Computed values

At the LDA level, As2SSeCl2 (P21/m) shows a me* of 0.41 m_0.

According to PBE, ScInN2 (Pmmn) has a me* of 0.23 m_0.

According to PBE, KSbSe2 (P2/c) has a me* of 0.39 m_0.

At the PBE level, HgZnS2 (P3m1) shows a me* of 0.08 m_0.

According to rev-vdW-DF2, a two-dimensional structure of MoO2Br2 (Cc) (1L) has a me* of 0.65 m_0.

According to PBE, Sc3AlInN5 (Imm2) (remark: doubtful) has a me* of 0.40 m_0.

At the r2SCAN level, MgSn2Ge3O6 (Pmm2) shows a me* of 0.53 m_0.

At the WC level, Na8TiSn3O12 (C2) shows a me* of 0.46 m_0.